Calculated properties

Within PBEsol+D3(BJ), ordered Ba₀.₂₅Sr₀.₇₅S(1 1 0) in P4/mmm (film thickness 12.2 Å) (remark: doubtful: it includes the strain energy of another functional's geometry) is found to have a surface energy of 0.7 J/m2.
Fr₂SnI₄(1 0 0) in I4/mmm (film thickness 12.3 Å) was studied in HSE12s (remark: doubtful: it includes the strain energy of another functional's geometry), where its surface energy equals 0.1 J/m2.
Hf₂VPt(1 1 0) in P4/mmm (film thickness 4.6 Å) was studied in DFT (PBEsol), where its surface energy equals 1.9 J/m2.
Within r2SCAN meta-GGA, the (11-20) surface of BaIrRhCu in R3m (4.3 Å film) is found to have a surface energy of 1.4 J/m2.
Within rMS-RPBEl, TaPd₃(1 0 0) in Pmmn (film thickness 11.3 Å) (remark: doubtful: it includes the strain energy of another functional's geometry) is found to have a surface energy of 1.8 J/m2.
Mg₃TiRh₄(11-20) in R-3m (film thickness 8.7 Å) was studied in r2SCAN meta-GGA, where its surface energy equals 1.8 J/m2.
Within DFT (PBEsol), LaAg₂SnGe(1 0 0) in I4mm (film thickness 4.4 Å) is found to have a surface energy of 1.1 J/m2.
Within r2SCAN meta-GGA, Pd₃Ag(0001) in P6₃/mmc (film thickness 4.6 Å) is found to have a surface energy of 1.3 J/m2.
SrScAs(1 0 1) in P4/nmm (film thickness 11.6 Å) was studied in PET-OMAD-S (machine-learned potential), where its surface energy equals 0.7 J/m2.
Within r2SCAN meta-GGA, BaIrP(0 0 1) in Cmce (film thickness 3.8 Å) is found to have a surface energy of 1.2 J/m2.
Within HSE06 hybrid DFT, ullmannite-type IrBiSe(0 0 1) (film thickness 9.4 Å) is found to have a surface energy of 1.0 J/m2.
The (010) surface of Mg2Cd3S2Se3 in Cm (4.2 Å film) was studied in DFT (PBEsol), where its surface energy equals 0.4 J/m2.